DFT results

| formula | space group | case | functional | remark | result | expt. |
|---|---|---|---|---|---|---|
| Nb6PdGa | Pm-3 | - | DFT (r2SCAN) | - | K_0 184 GPa | - |
| HfZr2N4 | Cmcm | (001) slab | r2SCAN+rVV10 | - | electron affinity χ from a semilocal functional 5.15 eV; ionisation energy I at the semilocal level 5.35 eV | - |
| Bi5Se5S2 | C2/m | - | DFT (r2SCAN) | - | elastic shear modulus 14 GPa; elastic modulus (E) 37 GPa | - |
| cubic SrTiO3 | Pm-3m | - | r2SCAN+rVV10 | - | K_0 173 GPa | bulk modulus 179 GPa |
| 10H-ZnS | - | (11-20) slab | DFT (r2SCAN) | - | surface energy σ 0.54 J m⁻² | - |
| Ca4ZrN4 | P-1 | - | DFT (r2SCAN) | - | lowest E_f (antisite pair) 1.45 eV | - |
| ZrAgBe | Cmcm | (010) slab | DFT (r2SCAN) | - | surface energy σ 1.52 J m⁻² | - |
| Nd2Ni12P7 | P-6 | - | DFT (r2SCAN) | - | ΔH_f -0.78 eV atom⁻¹ | - |
| Y3SiO | Pnma | - | DFT (r2SCAN) | - | crystal density 4.96 g/cm³; signed distance to the hull of all other phases (positive above) 76 meV/atom; energy of cohesion 5.61 eV atom⁻¹; DOS(E_F) 0.29 per eV per atom | - |
| CaGeBr4 | R-3m | - | HSE06+D3 | - | ΔH_f -1.40 eV atom⁻¹ | - |
| Hf2CoCuSn2 | P3m1 | (10-12) surface, no spin | DFT (r2SCAN) | - | surface energy σ 1.72 J m⁻² | - |
| Bi2O2Te | I4/mmm | - | DFT (PBEsol) | - | ΔH_f -0.95 eV atom⁻¹ | - |
| Mg15CrS16 | I4/mmm | - | r2SCANh | the magnetic order is undecided | total magnetic moment per atom 0.12 Bohr magnetons per atom | - |
| ScAlN2 | Pmc21 | - | DFT (r2SCAN) | - | high-frequency dielectric constant ε_∞ (r2SCAN) 5.37 | - |
| Mg18Hg17AlS36 | C2 | - | r2SCANh | - | crystal density 4.82 g/cm³; signed distance to the hull of all other phases (positive above) 49 meV/atom | - |
| Hg2InBi5 | Cm | (111) slab | r2SCAN+rVV10 | - | surface energy σ 0.43 J m⁻² | - |